First-principles data

| compound | symmetry | case | functional | volume [Å³/atom] |
|---|---|---|---|---|
| Ni2CoTeO6 | R3 | (0001)-plane biaxial strain: +1.5% | PBE | 10.9 |